Pt4Rh3 (space group Immm) by DFT-PBEsol -> density of states within about 0.2 eV of the Fermi level 1.748 states/eV per atom
stibnite Sb2S3, +0.75% axial strain in the [001] direction by HSE06+D3(BJ) -> calculated smallest direct gap 1.990 eV; vs experiment: unstrained Sb2S3 (Pnma): smallest direct gap 1.72 eV (single crystal, optical absorption)
Zr5In (space group Cmmm), on the lattice of Ti5In by vdW-DF-C09 -> density of states within about 0.2 eV of the Fermi level 0.887 states/eV per atom
Mg4IrPdIn2 (space group P-6m2) by vdW-DF3-opt1 -> calculated band gap 0.0 eV